DFT results

*SiClOCH3 → *SiOCH3 + *Cl on TaSi2(10-12) (Si-terminated) | harmonic transition-state theory on optB88-vdW//rev-vdW-DF2 (remark: the same calculation in rev-vdW-DF2 missed its lab check on barriers) | log₁₀ of the forward rate constant kf (s⁻¹) at 200 °C: 9.2 | log₁₀ of the forward rate constant kf (s⁻¹) at 300 °C: 10.0 | log₁₀ of the forward rate constant kf (s⁻¹) at 400 °C: 10.5 | log10 of the site-normalized backward rate constant in s⁻¹ at unit coverages, 300 °C: 6.1
the reaction C2H2* → CHC* + H* on Al-terminated θ-CuAl2(001) | harmonic transition-state theory on rev-vdW-DF2 (remark: this method missed its lab check on barriers) | log₁₀ of the forward rate constant kf (s⁻¹) at 200 °C: -1.5 | log₁₀ of the forward rate constant kf (s⁻¹) at 300 °C: 1.2 | log₁₀ of the forward rate constant kf (s⁻¹) at 400 °C: 3.0 | log10 of the fraction of gas-phase collisions with the surface that lead to reaction at 300 °C: 0.0